Calculated properties

According to r2SCAN, the (100) surface plane of HfNi₄P₂ (space group P4₂/mnm) (terminated by Ni over Ni and P) has a vacuum work function of 4.7 eV.